When an interstitial Cu atom (Cuᵢ) in zinc blende GaSb (net charge +1 e) is calculated with r²SCAN, the smallest eigenvalue of the on-site force-constant matrix of Cu is 0.9 eV/Å², the on-site force constant of Cu along the intermediate principal axis is 4.3 eV/Å² and the Cu self-force constant along the stiffest principal axis is 4.3 eV/Å².